Calculated properties

## Ca2Ni2Zn in C2/c
DFT (r2SCAN) results
quadrupole coupling size (Ni): 13.0 MHz
highest NQR line (Ni): 6.85 MHz
field gradient Vzz (Zn): -5.37 ×10²¹ V/m²
field gradient's asymmetry (Zn): 0.40
quadrupole coupling size (Zn): 15.8 MHz
highest NQR line (Zn): 4.61 MHz

## CrN2 in P-6m2
DFT (r2SCAN) results
electron density of states mass: 1.8 m_e
effective density of conduction states at 300 K: 6.3e+19 per cm³
distance to the next conduction band: 1.46 eV
hole mass: 0.65 m_e
hole density of states mass: 1.0 m_e
effective density of valence states at 300 K: 2.6e+19 per cm³